Calculated properties

According to PBE, a sheet of Re2S3Se (on the lattice of W2S3Se) (remark: doubtful) has an E$_{vac}$ − E$_{F}$ of 4.83 eV.